DFT results

An In atom (in CH3In; bonded to C, and to C and Si of the surface) of reacted InMe3 (split into CH3In (on C and Si), CH3 (on Si) and CH3 (on C)) on bare 4H-SiC(11-20) (coverage 0.93 per nm²) was studied in r²SCAN+rVV10 (remark: other products may be lower), where its In–C bond length equals 2.15 Å, its distance from adsorbate In to the bonded surface C atom equals 2.48 Å, its distance from adsorbate In to the bonded surface Si atom equals 2.59 Å and its Δz above the uppermost heavy atom of the adsorbate-free surface equals 1.6 Å.